* amorphous Ga2O3, Ga atom (with a share of the trapped electrons; neighbours O at 1.90 and 1.95 Å; H at 1.68 Å; nearest metal Ga at 2.47 Å; 1.2 Å from the defect) at an O vacancy with one H 2.4 Å away (charge -1; as H on metal; the missing O was bonded to 4 Ga; the metals nearest to the vacant site are Ga at 1.2 Å, Ga at 1.5 Å, Ga at 3.2 Å, Ga at 3.4 Å and Ga at 3.4 Å): LAK ΔSCF on r2SCAN geometries (remark: not checked against measurements; a learned potential made the glass; metals trap two of the electrons; without the cell's charged background, about 0.2 eV higher per unit of positive charge) Ga 2p core-level shift (CLS) from the mean Ga binding energy in the pristine film -0.04 eV
* amorphous InGaO_x (In/Ga = 1/2), metal atom (of those within 4 Å) whose 1s level changes most at interstitial H (charge +1): r2SCAN ΔSCF (remark: not checked against measurements; a learned potential made the glass; without the cell's charged background, about 0.2 eV higher per unit of positive charge; some sites include a lasting rearrangement of the glass) site-averaged Ga 2p CLS (21 Ga sites, site BE minus mean Ga BE in the defect-free film) 0.23 eV, lowest Ga 2p chemical shift from the mean gallium binding energy in the defect-free film (21 sites where the atom is gallium) -0.15 eV, Ga 2p BE shift vs. the defect-free film's Ga mean (highest of 21 sites occupied by Ga) 0.63 eV, Ga 2p XPS binding-energy shift from the element's average in the defect-free film (mean over the 11 sites 4-fold coordinated by O) 0.33 eV, Ga 2p XPS binding-energy shift from the element's average in the defect-free film (mean over the 10 sites 5-fold coordinated by O) 0.12 eV
* amorphous InGaO_x (In/Ga = 1/5), Ga atom (neighbours O at 1.82, 1.83, 1.90, 2.15 and 2.26 Å; nearest metal Ga at 2.90 Å), defect-free, melt-quenched sample 7: HSE06 ΔSCF on r2SCAN geometries (remark: not checked against measurements; a learned potential made the glass) Ga 2p core-level shift (CLS) from the mean Ga binding energy in the pristine film 0.27 eV
* InGaZnO4 in the amorphous state, Ga atom (neighbours O at 1.91, 1.93, 2.05, 2.07 and 2.13 Å; H at 1.62 Å; nearest metal In at 2.97 Å; 1.62 Å from the defect) at an O vacancy with one H 3.5 Å away (charge -1; as H on metal; the missing O was bonded to 3 In and 1 Ga; the metals nearest to the vacant site are In at 1.6 Å, In at 1.8 Å, In at 2.2 Å, Zn at 3.5 Å and Ga at 3.6 Å): LAK ΔSCF on r2SCAN geometries (remark: not checked against measurements; a learned potential made the glass; metals trap two of the electrons, and in HSE06 such forms are almost never as stable as charge +1; without the cell's charged background, about 0.2 eV higher per unit of positive charge) Ga 2p core-level shift (CLS) from the mean Ga binding energy in the pristine film -0.40 eV
* amorphous GaZnO_x (Ga/Zn = 1/5), Ga atom (with a share of the trapped electrons; neighbours O at 1.85, 1.85 and 1.90 Å; nearest metal Zn at 2.53 Å; 2.56 Å from the defect) at interstitial H (charge -1; as a hydroxyl; nearest metals Zn at 2.3 Å, Zn at 2.4 Å, Zn at 2.6 Å, Ga at 2.6 Å and Zn at 2.6 Å): LAK ΔSCF on r2SCAN geometries (remark: not checked against measurements; a learned potential made the glass; metals trap two of the electrons, and in HSE06 such forms are almost never as stable as charge +1; includes a lasting rearrangement of the glass; without the cell's charged background, about 0.2 eV higher per unit of positive charge) Ga 2p core-level shift (CLS) from the mean Ga binding energy in the pristine film -0.21 eV
* amorphous In-Ga-Zn oxide (In:Ga:Zn = 4:2:3), Ga atom (neighbours O at 1.82, 1.87 and 1.89 Å; H at 1.58 Å; nearest metal Zn at 3.20 Å; 1.58 Å from the defect) at an O vacancy with one H 3.4 Å away (charge -1; as H on metal; the missing O was bonded to 1 In, 1 Ga and 2 Zn; the metals nearest to the vacant site are In at 1.4 Å, In at 2.1 Å, In at 2.1 Å, Zn at 3.0 Å and Ga at 3.4 Å): HSE06 ΔSCF on r2SCAN geometries (remark: not checked against measurements; a learned potential made the glass; metals trap two of the electrons, and in HSE06 such forms are almost never as stable as charge +1; without the cell's charged background, about 0.2 eV higher per unit of positive charge) Ga 2p core-level shift (CLS) from the mean Ga binding energy in the pristine film 0.22 eV
* wurtzite GaN, defect pair of substitutional As on the N site and substitutional Cd on the Ga site, charge +1, atom: Ga with 3 N at 1.91 to 1.95 Å and 1 As at 2.30 Å, 2.3 Å from the defect: HSE06 ΔSCF on r2SCAN geometries (remark: such values missed their lab check, which had only other elements) binding-energy shift of the Ga 2p photoemission peak from its position in the defect-free material 0.54 eV
* bixbyite In2O3 (Ia-3), Ga on In's site next to Zn on In's site, charge -1, on the In site with 6 O at 2.18 Å and the In site with 6 O at 2.13 to 2.23 Å, atom: Ga with 6 O at 1.99 to 2.10 Å, part of the defect: PBEsol ΔSCF on r2SCAN geometries (remark: such values missed their lab check, which had only other elements) Ga 2p XPS chemical shift vs. Ga on the In site (q = 0) -0.46 eV
* α-Al2O3 (R-3c), Ga on Al's site next to Y on Al's site, charge 0, atom: Ga with 6 O at 1.92 to 2.04 Å, part of the defect: r2SCAN ΔSCF (remark: such values missed their lab check, which had only other elements) Ga 2p XPS chemical shift vs. Ga on the Al site (q = 0) -0.16 eV, initial-state contribution to the Ga 2p core-level shift relative to substitutional Ga on the Al site in charge state 0 -0.15 eV, core-hole screening contribution to the Ga 2p binding-energy shift with respect to substitutional Ga_Al with charge 0 -0.01 eV
* amorphous InGaO_x (In/Ga = 2/1), Ga atom (with a share of the trapped electrons; neighbours O at 1.87, 1.95 and 1.97 Å; nearest metal In at 2.65 Å; 1.81 Å from the defect) at an O vacancy holding one H (charge -1; as H on metal; the missing O was bonded to 2 In and 1 Ga; nearest metals In at 1.6 Å, Ga at 1.8 Å, In at 2.2 Å, In at 3.5 Å and In at 3.5 Å): LAK ΔSCF on r2SCAN geometries (remark: not checked against measurements; a learned potential made the glass; it may ionize in a larger cell; metals trap two of the electrons, and in HSE06 such forms are almost never as stable as charge +1; without the cell's charged background, about 0.2 eV higher per unit of positive charge) Ga 2p core-level shift (CLS) from the mean Ga binding energy in the pristine film -0.51 eV
* a-InGaZnO (In:Ga:Zn = 1:4:1), Ga atom (neighbours O at 1.80, 1.83 and 1.93 Å; H at 1.62 Å; nearest metal Ga at 3.08 Å; 1.62 Å from the defect) at an O vacancy holding one H (charge +1; as H on metal; the missing O was bonded to 1 In, 2 Ga and 1 Zn; nearest metals Ga at 1.8 Å, Zn at 2.1 Å, Ga at 2.3 Å, In at 2.4 Å and Ga at 3.5 Å): r2SCAN ΔSCF (remark: not checked against measurements; a learned potential made the glass; without the cell's charged background, about 0.2 eV higher per unit of positive charge) Ga 2p core-level shift (CLS) from the mean Ga binding energy in the pristine film 0.23 eV
* amorphous InGaZnO4 capped with amorphous Al2O3, Ga atom (bonded to 3 O at 1.77 to 1.86 Å and 1 N at 2.10 Å; bonded to the added N; 4.2 Å into the amorphous InGaZnO4 from the interface) at an O vacancy with added N (charge +5; 3.5 Å into the amorphous InGaZnO4 from the interface) in a stack: PBEsol ΔSCF on HSE06 geometries (remark: atoms' shifts narrowly missed their lab check; one small model of the interface; includes a wider rearrangement of the stack; an unsure alignment; atoms move off their sites; the defect has rebonded away from its first site; a final state kept from drawing electrons into an empty level) ΔBE (Ga 2p, same atom, with defect minus without) 0.94 eV, initial-state component of the Ga 2p CLS vs. the same atom in the defect-free cell 1.09 eV, screening part of the defect-induced Ga 2p core-level shift (same atom, with vs. without the defect) -0.15 eV
* amorphous GaZnO_x (Ga/Zn = 2/1), Ga atom (with a share of the trapped electrons; neighbours O at 1.91, 1.93 and 1.96 Å; nearest metal Zn at 2.37 Å; 2.37 Å from the defect) at an O vacancy holding one H (charge -1; as H on metal; the missing O was bonded to 2 Ga and 1 Zn; nearest metals Zn at 1.8 Å, Ga at 1.8 Å, Ga at 2.4 Å, Ga at 3.0 Å and Ga at 3.2 Å): r2SCAN ΔSCF (remark: not checked against measurements; a learned potential made the glass; it may ionize in a larger cell; metals trap two of the electrons; without the cell's charged background, about 0.2 eV higher per unit of positive charge) Ga 2p core-level shift (CLS) from the mean Ga binding energy in the pristine film -1.08 eV
* SiO2 on polar-face GaN, Ga atom (bonded to 3 N at 1.87 to 1.89 Å; 2.3 Å from the defect's centre; 1.1 Å into the GaN from the interface at the Ga face (0001) of GaN) at an O vacancy (charge +2; 0.7 Å into the amorphous SiO2 from the interface at the Ga face (0001) of GaN) in a stack: HSE06 ΔSCF (remark: atoms' shifts narrowly missed their lab check; one small model of the interface) ΔBE (Ga 2p, same atom, with defect minus without) 1.40 eV
* amorphous In-Ga-Zn oxide (In:Ga:Zn = 4:1:1), Ga atom (neighbours O at 1.83, 1.89 and 1.91 Å; H at 1.60 Å; nearest metal Zn at 2.84 Å; 1.6 Å from the defect) at interstitial H (charge -1; as H on metal; nearest metals Ga at 1.6 Å, Zn at 1.8 Å, In at 2.5 Å, Zn at 2.7 Å and Ga at 3.1 Å): LAK ΔSCF on r2SCAN geometries (remark: not checked against measurements; a learned potential made the glass; usually not the lowest form at this charge; includes a lasting rearrangement of the glass; without the cell's charged background, about 0.2 eV higher per unit of positive charge) Ga 2p core-level shift (CLS) from the mean Ga binding energy in the pristine film -0.04 eV
* Al2O3 on Al0.25Ga0.75N(0001), Ga atom (bonded to 4 N at 1.86 to 2.00 Å; 1.9 Å from the defect's centre; 1.6 Å into the Al0.25Ga0.75N from the interface at the N face (000-1) of Al0.25Ga0.75N) at an N dangling bond (backed by three Ga) (charge -1; 1.0 Å into the Al0.25Ga0.75N from the interface at the N face (000-1) of Al0.25Ga0.75N) in a stack: HSE06 ΔSCF (remark: atoms' shifts narrowly missed their lab check; one small model of the interface; the glass has partly ordered) EB(Ga 2p) − ⟨EB⟩(Ga 2p inside defect-free Al0.25Ga0.75N) -0.67 eV
* amorphous GaZnO_x (Ga/Zn = 5/1), Ga atom (neighbours O at 1.84, 1.89 and 1.90 Å; H at 1.53 Å; nearest metal Zn at 2.83 Å; 1.53 Å from the defect) at an O vacancy holding one H (charge +1; as H on metal; the missing O was bonded to 3 Ga; nearest metals Ga at 1.7 Å, Ga at 2.7 Å, Ga at 2.8 Å, Ga at 3.1 Å and Ga at 3.4 Å): r2SCAN ΔSCF (remark: not checked against measurements; a learned potential made the glass; without the cell's charged background, about 0.2 eV higher per unit of positive charge) Ga 2p core-level shift (CLS) from the mean Ga binding energy in the pristine film -0.09 eV
* amorphous GaZnO_x (Ga/Zn = 1/2), Ga atom (with a share of the trapped electrons; neighbours O at 1.88, 1.95 and 1.97 Å; nearest metal Zn at 2.40 Å; 5.83 Å from the defect) at interstitial H (charge -1; as a hydroxyl; nearest metals Zn at 2.2 Å, Zn at 2.4 Å, Zn at 2.5 Å, Zn at 2.6 Å and Zn at 2.7 Å): HSE06 ΔSCF on r2SCAN geometries (remark: not checked against measurements; a learned potential made the glass; metals trap two of the electrons, and in HSE06 such forms are almost never as stable as charge +1; includes a lasting rearrangement of the glass; without the cell's charged background, about 0.2 eV higher per unit of positive charge) Ga 2p core-level shift (CLS) from the mean Ga binding energy in the pristine film -0.56 eV
* amorphous InGa3Zn2O8 capped with amorphous HfO2, Ga atom (bonded to 5 O at 1.84 to 2.08 Å; 2.5 Å from the defect's centre; 5.7 Å into the amorphous InGa3Zn2O8 from the other interface) at an O vacancy with added 2 H (charge +4; 6.2 Å into the amorphous InGa3Zn2O8 from the interface) in a stack: HSE06 ΔSCF (remark: atoms' shifts narrowly missed their lab check; one small model of the interface; includes a wider rearrangement of the stack; atoms move off their sites; the passivant doesn't stay bonded at the defect) ΔBE (Ga 2p, same atom, with defect minus without) 0.62 eV
* CuAu-I ordered InGaAs2 (P-4m2), Ag on Ga's site, In and Ga in alternate (001) planes (the real alloy is mostly random), charge -2, atom: Ga with 4 As at 2.41 to 2.50 Å, 4.2 Å from the defect: PBEsol ΔSCF on r2SCAN geometries (remark: such values missed their lab check, which had only other elements; one k-point can split like atoms by about 0.3 eV) binding-energy shift of the Ga 2p photoemission peak from its position in the defect-free material -0.51 eV
* pseudomorphic Al0.25Ga0.75N/GaN(0001), Ga atom (bonded to 4 N at 1.91 to 1.96 Å; 3.7 Å from the defect's centre; 3.6 Å into the Al0.25Ga0.75N from the interface at the N face (000-1) of GaN) at interstitial H (charge -1; 0.3 Å into the Al0.25Ga0.75N from the interface at the N face (000-1) of GaN) in a stack: HSE06 ΔSCF (remark: atoms' shifts narrowly missed their lab check; one small model of the interface; the alloy is an ordered stand-in) ΔBE (Ga 2p, same atom, with defect minus without) -0.47 eV
* amorphous SiO2 on amorphous InGaZnO4, Ga atom (bonded to 4 O at 1.81 to 1.90 Å; 4.0 Å from the defect's centre; 3.0 Å into the amorphous InGaZnO4 from the interface) at an O vacancy with added H (charge +3; 3.0 Å into the amorphous InGaZnO4 from the interface) in a stack: PBEsol ΔSCF on HSE06 geometries (remark: atoms' shifts narrowly missed their lab check; one small model of the interface; includes a wider rearrangement of the stack; an unsure alignment; atoms move off their sites; the passivant doesn't stay bonded at the defect) Ga 2p binding energy shift relative to the average inside the defect-free amorphous InGaZnO4 -0.05 eV, gallium 2p chemical shift excluding final-state screening, referred to the average photoemission line inside the amorphous InGaZnO4 film without the defect -0.01 eV, final-state shift ΔEFS(Ga 2p) vs. the mean line inside a-InGaZnO4 without the defect -0.04 eV
* zinc-blende GaAs, defect pair of substitutional Te on the As site and an As vacancy defect, charge +2, atom: Ga with 2 As at 2.51 Å, 1 Ga at 2.83 Å and 1 Te at 2.94 Å, 1.9 Å from the defect: HSE06 ΔSCF on r2SCAN geometries (remark: such values missed their lab check, which had only other elements; one k-point can split like atoms by about 0.3 eV) binding-energy shift of the Ga 2p photoemission peak from its position in the defect-free material 0.50 eV
* zinc-blende GaP, substitutional Sb on the Ga site, charge +2, atom: Ga with 4 P at 2.35 to 2.41 Å, 3.9 Å from the defect: HSE06 ΔSCF on r2SCAN geometries (remark: such values missed their lab check, which had only other elements; one k-point can split like atoms by about 0.3 eV) binding-energy shift of the Ga 2p photoemission peak from its position in the defect-free material 0.66 eV